formula  space group  theory  remark  formation energy from the elements [eV/atom]
Ta2NbC3  P-6, No. 174  revPBE  -  -0.2
TaHfC2  P-6m2, No. 187  r2SCAN meta-GGA  -  -0.3
HfNbC2  P-6m2, No. 187  MACE-MPA-0 (machine-learned potential)  -  -0.6
Li2Ag4PtNi  R-3m, No. 166  PET-OMat-S (machine-learned potential)  -  -0.1
TaTi2C2N  P-3m1, No. 164  PW91  doubtful: it includes the strain energy of another functional's geometry  -1.1
ordered NaMnP0.25As0.75  Pmm2, No. 25  r2SCAN+rVV10  doubtful: it includes the strain energy of another functional's geometry  -0.4
Mg2Cr2MnO8  Pmn2_1, No. 31  PBE+U  -  -2.3
Ti6ZnAlC2  P4/mmm, No. 123  PW91  doubtful: it includes the strain energy of another functional's geometry  -0.6
NbMoSe3Te  P3m1, No. 156  PBE+D3(BJ)  -  -0.6
LaCo9P4  I4/mcm, No. 140  DFT (PBE)  -  -0.5
HgSnSb2Te5  P3m1, No. 156  PW91  doubtful: it includes the strain energy of another functional's geometry  -0.1
GaAlNP  P3m1, No. 156  PW91  -  -0.5